r2SCAN meta-GGA predicts that a (3 3 1)-oriented surface of c-ZrO$_{2}$ has a surface energy σ of 1.23 J/m². Measurements on ZrO2 (monoclinic, P21/c) find a mean surface energy of 2.9 J/m² (surface enthalpy, hydrated surface, averaged over facets, calorimetry on nanoparticles).
r2SCAN+rVV10 gives Y$_{3}$SiN$_{2}$ in Pmmn a bulk elastic modulus of 118 GPa.
r2SCAN meta-GGA predicts that CsBaFe$_{4}$As$_{4}$ in P4/mmm has a magnetic moment per atom of 0.00 μB per atom.
evGW0 from r2SCAN gives HgZn3Te4 in Pmn21 a minimum direct band gap (evGW0) of 1.93 eV.
GGA-PBEsol predicts that Ti$_{2}$CuSi$_{4}$ in Cmcm has a bulk elastic modulus of 145 GPa.
r2SCAN meta-GGA predicts that Y$_{3}$Au$_{4}$Zn$_{2}$ in Amm2 has a magnetic moment per atom of 0.00 μB per atom.
r2SCAN+rVV10 gives Nb2Se9 in P-1 an enthalpy of formation of -0.59 eV atom⁻¹.
r2SCAN meta-GGA gives a (0 0 1)-oriented surface of Ni$_{3}$Pt$_{4}$Sn in I4/mmm a r²SCAN ΔE$_{ads}$(H) of -0.42 eV, a r²SCAN ΔE$_{ads}$(S) of -0.81 eV and a hydrogen adsorption energy minus sulfur adsorption energy with the r2SCAN meta-GGA functional of 0.39 eV.
vdW-DF-cx gives Sb$_{2}$SiSe$_{4}$ in R3m an enthalpy of formation of -0.17 eV atom⁻¹.
DFT-LDA gives BiSb$_{2}$Te$_{3}$ in P$\bar{3}$m1 a weighted surface energy γ̄ (Wulff shape) of 0.286 J/m², an area fraction of the dominant facet family in the Wulff shape of 56 %, a Wulff shape flatness of 2.69, a crystal elongation from the Wulff construction of 1, a degree of sphericity of the equilibrium crystal habit of 0.76 and a formation energy of a 5-nanometer particle of -0.046 eV atom⁻¹.
r2SCAN+rVV10 predicts that GeBr$_{2}$F$_{2}$ in C2/c has a magnetic moment per atom of 0.00 μB per atom.
r2SCAN meta-GGA gives La$_{12}$Ni$_{23}$Rh$_{36}$Pd in P$\bar{6}$m2 a magnetic moment per atom of 0.00 μB per atom.